DFT results

Calculations on interstitial O in the subsurface of Al/Sc-terminated Al₃Sc(111) (4 O* per cell, areal density 4.6 nm⁻², weakest-binding one moved to its minimum-energy site in the first 2.15 Å under the surface, other O* staying adsorbed) with RPBE on rescaled rev-vdW-DF2 geometries (remark: the same calculation in rev-vdW-DF2 missed its lab check on pure metals) yield an E − E(O on surface) of 0.82 eV.